DFT results

* orthorhombic magnesium molybdate (#63), Cu$_\text{i}^{×}$ defect, 36-atom simulation cell: PBEsol net spin magnetisation per cell 1 Bohr magnetons, largest local spin magnetic moment μ$_{spin}$ 0.256 Bohr magnetons